{"compound": "orthorhombic Mo3Ti", "space_group": "Immm, no. 71", "system": "(110) slab", "method": "r2SCAN", "surface energy [J/m²]": 3.03}
{"compound": "orthorhombic Fe2RbTe3", "space_group": "Cmcm, no. 63", "system": "(310) slab", "method": "r2SCAN", "remark": "perhaps lowered by a distortion", "surface energy [J/m²]": 0.19}
{"compound": "hexagonal FeScGe", "space_group": "P-62m, no. 189", "system": "(21-31) slab", "method": "r2SCAN", "surface energy [J/m²]": 1.65}
{"compound": "CsCl-type CdCa", "system": "(321) slab", "method": "r2SCAN", "surface energy [J/m²]": 0.75}
{"compound": "defect chalcopyrite Ga2ZnTe4", "system": "(100) slab", "method": "r2SCAN+rVV10", "surface energy [J/m²]": 0.55}
{"compound": "Ti3N2", "space_group": "R-3c", "system": "(10-14) surface", "method": "r2SCAN", "surface energy [J/m²]": 2.49}
{"compound": "orthorhombic AlLi2F5", "space_group": "Cmcm, no. 63", "system": "(110) slab", "method": "r2SCAN", "surface energy [J/m²]": 0.45}
{"compound": "tetragonal Zn3Ni4Fe", "space_group": "P4/mmm, no. 123", "system": "(104) slab", "method": "r2SCAN", "surface energy [J/m²]": 1.77}
{"compound": "orthorhombic Zn2Mg5Ba", "space_group": "Immm, no. 71", "system": "(103) slab", "method": "r2SCAN", "surface energy [J/m²]": 0.68}
{"compound": "TiIrGe", "space_group": "Pnma", "system": "(201) surface", "method": "r2SCAN", "remark": "perhaps lowered by a distortion", "surface energy [J/m²]": 1.87}
{"compound": "zircon-type HfSiO4", "system": "(100) slab", "method": "r2SCAN", "surface energy [J/m²]": 1.16}
{"compound": "Y4HfN5", "space_group": "C2/m", "system": "(201) surface", "method": "r2SCAN", "surface energy [J/m²]": 1.60}
{"compound": "monoclinic In3AsP2", "space_group": "Cc, no. 9", "system": "(010) slab", "method": "r2SCAN+rVV10", "surface energy [J/m²]": 0.76}
{"compound": "orthorhombic TaYN2", "space_group": "Pnma, no. 62", "system": "(010) slab", "method": "r2SCAN", "surface energy [J/m²]": 2.13}
{"compound": "cubic Al2Ta3C", "space_group": "P4_132, no. 213", "system": "(211) slab", "method": "r2SCAN", "surface energy [J/m²]": 2.69}
{"compound": "monoclinic Ti5Te8", "space_group": "C2/m, no. 12", "system": "(31-2) slab", "method": "r2SCAN", "surface energy [J/m²]": 0.39}